Calculated properties

compound	space group	system	method	remark	result
CeTa3S6 (cerium tantalum sulfide)	P-62m	-	r2SCAN meta-GGA	-	mass per unit volume 7.01 g cm⁻³; cohesive energy E_c 6.12 eV/atom
CuNiV2O7 (copper nickel vanadium oxide)	P21/c	-	r2SCAN meta-GGA	-	maximum local magnetic moment 1.57 Bohr magnetons; spontaneous magnetization 0.00 T; FM stabilisation energy against the most favourable competing order -15 meV per magnetic atom
GdAu3O6 (gadolinium gold oxide)	R-3	(13-41) surface plane	r2SCAN meta-GGA	may be polar	surface energy σ 1.14 J m-2
FeO (iron oxide)	C2/m	-	HSE06 hybrid DFT	-	calculated band gap 1.72 eV
CrVO4 (chromium vanadium oxide)	Pmn21	gap: HSE06, wavelength: 193, thickness: 500	r2SCAN+U	-	calculated Kane energy at the minimum direct band gap 0.00 eV
CuGe3Si	P-3m1	-	SCAN	-	ΔE_f 0.04 eV/atom
Sr3Ca6Sn2GeS12	P3m1	-	r2SCAN+rVV10	-	G 30 GPa; Young's modulus E 77 GPa
SrHgO2 (strontium mercury oxide)	R-3m	-	r2SCAN meta-GGA	-	ΔE_f -1.85 eV/atom
RbGeF3	R3m	-	r2SCAN meta-GGA	-	V/N 19.8 Å^3/atom
K2BaOs4O12 (potassium barium osmium oxide)	R-3	-	HSE06 hybrid DFT	-	calculated direct gap E_g^dir 2.31 eV
MoBe4C3 (molybdenum beryllium carbide)	P63/mmc	-	HSE06 hybrid DFT	-	calculated direct gap E_g^dir 0.86 eV
SrLaTaVO6	Pc	-	r2SCAN+U with independent particles and r2SCAN+U's gap, at long wavelengths	-	long-wavelength birefringence in the independent-particle approximation 0.028; zero-frequency IPA refractive index n(0) 2.40
AlTi3Si3O12N	R3	-	r2SCAN meta-GGA	-	mass per unit volume 3.70 g cm⁻³; decomposition energy (negative if stable) 73 meV per atom; cohesive energy E_c 6.50 eV/atom
TmS	Fm-3m	-	r2SCAN meta-GGA	-	mass per unit volume 8.43 g cm⁻³; decomposition energy (negative if stable) -25 meV per atom; DOS at E_F 0.41 per eV per atom
Zn3GeP2Se2	I-42d	-	r2SCAN+rVV10	-	highest principal lattice thermal conductivity (LTC) at room temperature from an r2SCAN phonon BTE calculation 10.79 W/mK
Cu2Mg2Hg3CdGa2Te10	C2	-	r2SCAN+rVV10	-	highest principal lattice thermal conductivity (LTC) at room temperature from an r2SCAN phonon BTE calculation 1.25 W/mK
KTl6In7S14 (potassium thallium indium sulfide)	R-3	temperature: 600, bands: hse06, carriers: electrons, doping: 19	phonons at Γ and the response to a field (r2SCAN)	-	ε_static as supplied to AMSET 35.7; effective polar phonon energy 25 meV
LiHf4S7 (lithium hafnium sulfide)	R3m	-	r2SCAN+rVV10	-	net spin moment 0.00 μ_B/atom
(C2H6)(CH4)(HCl)2(PBrF2)	P1	(01-1) surface plane	r2SCAN+rVV10	perhaps lowered by a distortion	surface energy σ 0.07 J m-2
InAs (indium arsenide)	-	-	r2SCAN+rVV10	-	highest principal lattice thermal conductivity (LTC) at room temperature from an r2SCAN phonon BTE calculation 26.85 W/mK
CsInWO4BrCl	Cmce	-	HSE06 hybrid DFT	-	ΔE_f -1.91 eV/atom
AlSnSbO6	P312	-	r2SCAN meta-GGA	-	G 121 GPa; Young's modulus E 306 GPa
spinel MgGa2O4	Fd-3m	-	HSE06 with spin-orbit coupling where it matters	-	effective mass of electrons 0.31 m_e
Sc2TeO6	P42/mnm	temperature: 300	Boltzmann equation in r2SCAN	-	avg. lattice thermal conductivity (LTC) at room temperature with the r2SCAN meta-GGA 18.5 W/mK; r2SCAN BTE phonon thermal conductivity κ_ph in the direction of poorest heat conduction at room temperature 18.23 W/mK; ratio of largest to smallest principal lattice thermal conductivity at room temperature from the phonon Boltzmann equation at the r²SCAN level 1.05; mean relative phonon linewidth at room temperature (BTE, r2SCAN) 1.17 %; wave-like tunneling fraction of the lattice thermal conductivity at room temperature from the Boltzmann transport equation with r2SCAN 2.39 %